Computed values

Calculations on rhombohedral Sr2BiTaO6 (space group R3) with GGA-PBE yield a magnetization M of 0.00 μ_B/atom. Calculations on orthorhombic tungsten phosphide with GGA-PBEsol yield a magnetization M of 0.00 μ_B/atom.